First-principles data

InGaZnO4 (P2/m), vacancy of In, with its cations ordered, in its lowest form at each charge
functional: DD-r²SCAN
remark: the supercell may bias an open shell's anisotropy; not checked against measurements
lowest principal value of the elastic dipole (positive if it expands the crystal) (charge -2, Fermi level at the valence band top): -0.6 eV
middle principal value of the elastic dipole (positive if it expands the crystal) (charge -2, Fermi level at the valence band top): 3.4 eV
highest principal value of the elastic dipole (positive if it expands the crystal) (charge -2, Fermi level at the valence band top): 4.0 eV